Q: What does r2SCAN+rVV10 give for a Pca2_1 ZrO₂ (010) slab in vacuum (6 cation layers) (c is the polar axis, O adatoms bound as peroxide, 2 per 27 Å² on each surface) (remark: not checked against measurements; rough)?
A: The ΔE(S→T) is 3.2 eV.

Task: estimate the r2SCAN+rVV10 result for a free-standing (100) film of 10 cation layers cut from brookite (Pbca) TiO2 (indexed on a 9.2 × 5.4 × 5.1 Å cell, bare) (remark: not checked against measurements; rough).
Answer: ΔE(S→T) 3.1 eV

Task: estimate the r2SCAN+rVV10 result for a Pca2_1 Hf₀.₅Zr₀.₅O₂ (111) slab in vacuum (5 cation layers) (spontaneous polarization along c, Hf and Zr on alternating atomic planes, substitutional NH on O sites at 2 per 45 Å² of each surface) (remark: not checked against measurements; rough).
Answer: ΔE(S→T) 4.2 eV

Task: estimate the r2SCAN+rVV10 result for an unsupported (0001) nanosheet of 10 cation layers taken from the wurtzite polymorph of AlN (P6_3mc) (2×2 cell, with 1 × (N³⁻ added on the positive face and N³⁻ taken off on the negative face) per 33 Å² cell) (remark: not checked against measurements; unsure, as the film's gap is nearly or fully closed in r2SCAN+rVV10; rough).
Answer: ΔE(S→T) 0.8 eV

Task: estimate the r2SCAN+rVV10 result for an M-phase (P21/c) HfO₂ (1̄11) film with 5 layers of metal ions and vacuum on both sides (44 Å² surface cell with 4 O chemisorbed on each side of the slab in a peroxide configuration) (remark: not checked against measurements; rough).
Answer: ΔE(S→T) 3.3 eV